{"formula": "monoclinic C8H10I2", "sg": "C2/c", "xc": "r2SCAN+rVV10 shifted to the HSE06 gap", "refractive index at long wavelengths": 1.82, "electronic permittivity": 3.31, "refractive index at 589 nm": 1.86, "birefringence at long wavelengths": 0.167, "birefringence at 589 nm": 0.193, "Abbe number": 26}
{"formula": "Na2CdUBr8", "sg": "P2/m", "xc": "r2SCAN+U shifted to the HSE06 gap", "refractive index at long wavelengths": 1.82, "electronic permittivity": 3.30, "refractive index at 589 nm": 1.86, "birefringence at long wavelengths": 0.071, "birefringence at 589 nm": 0.082, "Abbe number": 24}
{"formula": "rhombohedral ZrH2Se", "sg": "R3m", "xc": "r2SCAN shifted to the HSE06 gap", "refractive index at long wavelengths": 3.80, "electronic permittivity": 14.4, "refractive index at 589 nm": 3.12, "birefringence at long wavelengths": 0.748, "birefringence at 589 nm": 0.897, "onset of direct absorption at 1 per μm [eV]": 1.10}
{"formula": "trigonal MgZnPdF6", "sg": "P-31c", "xc": "r2SCAN shifted to the HSE06 gap", "refractive index at long wavelengths": 1.56, "electronic permittivity": 2.44, "refractive index at 589 nm": 1.58, "birefringence at long wavelengths": 0.008, "birefringence at 589 nm": 0.006, "Abbe number": 38}
{"formula": "triclinic C8H8BrNO", "sg": "P-1", "xc": "r2SCAN+rVV10 shifted to the HSE06 gap", "refractive index at long wavelengths": 1.81, "electronic permittivity": 3.28, "refractive index at 589 nm": 1.87, "birefringence at long wavelengths": 0.495, "birefringence at 589 nm": 0.585, "Abbe number": 17}
{"formula": "CsRb2TaPo4", "sg": "I-42m", "xc": "r2SCAN+rVV10 shifted to the HSE06 gap", "refractive index at long wavelengths": 2.43, "electronic permittivity": 5.92, "refractive index at 589 nm": 2.94, "birefringence at long wavelengths": 0.023, "birefringence at 589 nm": 0.043, "onset of direct absorption at 1 per μm [eV]": 1.75}
{"formula": "8H-CdI2", "sg": "P3m1", "xc": "r2SCAN shifted to the HSE06 gap with spin–orbit coupling", "refractive index at long wavelengths": 2.24, "electronic permittivity": 5.01, "refractive index at 589 nm": 2.35, "birefringence at long wavelengths": 0.033, "birefringence at 589 nm": 0.035, "Abbe number": 14, "lab value": "CdI2 (phase not stated): refractive index = 2.7 (at 600 nm), electronic permittivity = 4.6 (in the basal plane, infrared reflectivity), size of the birefringence = 0.3 (single crystal, at 400 nm, approximate, uniaxial negative, near absorption threshold)"}
{"formula": "monoclinic NaH2Cl3", "sg": "P21/m", "xc": "r2SCAN+rVV10 shifted to the HSE06 gap", "refractive index at long wavelengths": 1.57, "electronic permittivity": 2.47, "refractive index at 589 nm": 1.59, "birefringence at long wavelengths": 0.094, "birefringence at 589 nm": 0.099, "Abbe number": 51}
{"formula": "orthorhombic ScSbO4", "sg": "Cmmm", "xc": "r2SCAN shifted to the HSE06 gap", "refractive index at long wavelengths": 1.95, "electronic permittivity": 3.81, "refractive index at 589 nm": 1.99, "birefringence at long wavelengths": 0.140, "birefringence at 589 nm": 0.144, "Abbe number": 38}
{"formula": "monoclinic Ag2PdF8", "sg": "C2/m", "xc": "r2SCAN shifted to the HSE06 gap", "refractive index at long wavelengths": 2.12, "electronic permittivity": 4.51, "refractive index at 589 nm": 2.45, "birefringence at long wavelengths": 0.194, "birefringence at 589 nm": 0.249, "onset of direct absorption at 1 per μm [eV]": 2.43}
{"formula": "triclinic CoMnO4", "sg": "P-1", "xc": "r2SCAN+U shifted to the HSE06 gap", "refractive index at long wavelengths": 3.19, "electronic permittivity": 10.2, "refractive index at 589 nm": 4.04, "birefringence at long wavelengths": 0.568, "birefringence at 589 nm": 1.132, "onset of direct absorption at 1 per μm [eV]": 1.89}
{"formula": "triclinic CuNpF6", "sg": "P-1", "xc": "r2SCAN shifted to the HSE06 gap", "refractive index at long wavelengths": 1.59, "electronic permittivity": 2.53, "refractive index at 589 nm": 1.62, "birefringence at long wavelengths": 0.060, "birefringence at 589 nm": 0.084, "Abbe number": 21}
{"formula": "Tl2ThTeO6", "sg": "Fm-3m", "xc": "r2SCAN shifted to the HSE06 gap", "refractive index at long wavelengths": 2.22, "electronic permittivity": 4.91, "refractive index at 589 nm": 2.29, "Abbe number": 22, "onset of direct absorption at 1 per μm [eV]": 3.40, "calculated onset above band gap [eV]": 0.01}
{"formula": "cubic barium zirconium sulfide (BaZrS3)", "sg": "Pm-3m", "xc": "r2SCAN+rVV10 shifted to the HSE06 gap", "refractive index at long wavelengths": 2.84, "electronic permittivity": 8.07, "refractive index at 589 nm": 3.49, "onset of direct absorption at 1 per μm [eV]": 1.67, "calculated onset above band gap [eV]": 0.46, "onset of direct absorption at 10 per μm [eV]": 2.08}
{"formula": "orthorhombic CsTl2F3", "sg": "Pmc21", "xc": "r2SCAN+rVV10 shifted to the HSE06 gap", "refractive index at long wavelengths": 1.94, "electronic permittivity": 3.76, "refractive index at 589 nm": 2.02, "birefringence at long wavelengths": 0.063, "birefringence at 589 nm": 0.080, "Abbe number": 15}
{"formula": "rhombohedral KYPo2", "sg": "R-3m", "xc": "r2SCAN shifted to the HSE06 gap with spin–orbit coupling", "refractive index at long wavelengths": 2.77, "electronic permittivity": 7.65, "refractive index at 589 nm": 3.85, "birefringence at long wavelengths": 0.268, "birefringence at 589 nm": 0.818, "onset of direct absorption at 1 per μm [eV]": 1.71}
{"formula": "trigonal NaSnMoF6", "sg": "P-31c", "xc": "r2SCAN+U shifted to the HSE06 gap", "refractive index at long wavelengths": 1.69, "electronic permittivity": 2.84, "refractive index at 589 nm": 1.73, "birefringence at long wavelengths": 0.004, "birefringence at 589 nm": 0.000, "Abbe number": 22}
{"formula": "monoclinic KPbB5O9", "sg": "P21/c", "xc": "r2SCAN shifted to the HSE06 gap", "refractive index at long wavelengths": 1.67, "electronic permittivity": 2.80, "refractive index at 589 nm": 1.69, "birefringence at long wavelengths": 0.036, "birefringence at 589 nm": 0.038, "Abbe number": 49}
{"formula": "triclinic C8H8N4O2", "sg": "P-1", "xc": "r2SCAN+rVV10 shifted to the HSE06 gap", "refractive index at long wavelengths": 1.84, "electronic permittivity": 3.40, "refractive index at 589 nm": 1.91, "birefringence at long wavelengths": 0.571, "birefringence at 589 nm": 0.675, "Abbe number": 16}
{"formula": "In4SiS4", "sg": "Cc", "xc": "r2SCAN+rVV10 shifted to the HSE06 gap", "refractive index at long wavelengths": 3.34, "electronic permittivity": 11.2, "refractive index at 589 nm": 3.58, "birefringence at long wavelengths": 0.485, "birefringence at 589 nm": 0.748, "onset of direct absorption at 1 per μm [eV]": 1.30}
{"formula": "LaGdO3", "sg": "Pnma", "xc": "r2SCAN shifted to the HSE06 gap", "refractive index at long wavelengths": 2.00, "electronic permittivity": 4.00, "refractive index at 589 nm": 2.04, "birefringence at long wavelengths": 0.054, "birefringence at 589 nm": 0.057, "Abbe number": 42}
{"formula": "monoclinic AgMgF4", "sg": "P21/c", "xc": "r2SCAN shifted to the HSE06 gap", "refractive index at long wavelengths": 1.64, "electronic permittivity": 2.69, "refractive index at 589 nm": 1.71, "birefringence at long wavelengths": 0.095, "birefringence at 589 nm": 0.114, "Abbe number": 8.0}
{"formula": "layered LiFeO2", "sg": "R-3m", "xc": "r2SCAN+U shifted to the HSE06 gap", "refractive index at long wavelengths": 2.07, "electronic permittivity": 4.30, "refractive index at 589 nm": 2.15, "birefringence at long wavelengths": 0.168, "birefringence at 589 nm": 0.204, "Abbe number": 17, "lab value": "LiFeO2 (phase not stated): refractive index = 2.14 (at 589 nm)"}
{"formula": "triclinic calcium pyroniobate (Ca2Nb2O7)", "sg": "P-1", "xc": "r2SCAN shifted to the HSE06 gap", "refractive index at long wavelengths": 1.89, "electronic permittivity": 3.59, "refractive index at 589 nm": 1.93, "birefringence at long wavelengths": 0.068, "birefringence at 589 nm": 0.074, "Abbe number": 39, "lab value": "Ca2Nb2O7 (phase not stated): refractive index = 2.16 (single crystal, middle principal value)"}